DFT results

Q: What does HSE06 give for a substitutional C impurity at the O site complexed with a substitutional Al impurity at the Ga site in β-Ga₂O₃ [C2/m]?
A: The total magnetic moment in charge state 0 is 0 Bohr magnetons, the total magnetic moment in charge state -1 is 1 Bohr magnetons and the total magnetic moment in charge state -2 is 0 Bohr magnetons.

Q: What does HSE06 give for a native Ga interstitial complexed with a substitutional In impurity at the Ga site in wurtzite GaN (remark: the host may rearrange around In_Ga–Ga_i(-1))?
A: The total magnetic moment in charge state -1 is 0 Bohr magnetons.

Task: estimate the HSE06 result for a Zn monovacancy complexed with a substitutional Al impurity at the Zn site in sphalerite ZnTe.
Answer: total magnetic moment in charge state 0 1 Bohr magnetons and total magnetic moment in charge state -1 0 Bohr magnetons

Q: What does HSE06 give for an In substitutional complexed with a Ge substitutional in diamond cubic Si?
A: The total magnetic moment in charge state -1 is 0 Bohr magnetons.

Q: What does HSE06 give for a Zn monovacancy complexed with a substitutional Al impurity at the Zn site in monoclinic indium gallium zinc oxide InGaZnO₄ [P2/m] (ordered arrangement of the alloy atoms)?
A: The total magnetic moment in charge state -1 is 0 Bohr magnetons.

Task: estimate the HSE06 result for an O interstitial defect complexed with a Si-on-C antisite in 4H-SiC [P6₃mc] (remark: the host may rearrange around Si_C–O_i(+4); Si_C–O_i(+4) may not be converged).
Answer: total magnetic moment in charge state +4 0 Bohr magnetons

Task: estimate the HSE06 result for an Al monovacancy complexed with a substitutional F impurity at the O site in sapphire (Al₂O₃).
Answer: total magnetic moment in charge state 0 2 Bohr magnetons, total magnetic moment in charge state -1 1 Bohr magnetons and total magnetic moment in charge state -2 0 Bohr magnetons

Q: What does HSE06 give for a substitutional Ta impurity at the Hf site complexed with a substitutional La impurity at the Hf site in polar orthorhombic HfO₂ [Pca2₁] (remark: some electrons of La_Hf–Ta_Hf(-4) may be the host's own; La_Hf–Ta_Hf(-4) may not be converged)?
A: The total magnetic moment in charge state -4 is 0 Bohr magnetons.